{"compound": "BiSe2", "space_group": "C2/m", "system": "-1.2% uniaxial strain along [010]", "method": "GFN1-xTB (tight binding)", "volume [Å³ per atom]": 23}